DFT results

When an O atom (neighbours Ga at 1.81 Å (which has 4 O), Ga at 1.86 Å (4 O), In at 2.23 Å (6 O); 2.62 Å from the defect) at an O vacancy (charge +2; the missing O was bonded to 1 In, 1 Ga and 2 Zn; nearest metals Zn at 1.9 Å, Ga at 2.1 Å, Zn at 2.5 Å, In at 3.0 Å and Ga at 3.1 Å) in InGaZnO4 in the amorphous state is calculated with LAK ΔSCF on r2SCAN geometries (remark: not checked against measurements; a learned potential made the glass; without the cell's charged background, about 0.2 eV higher per unit of positive charge), the oxygen 1s core-level binding energy minus its mean value in the film without defects is 0.58 eV.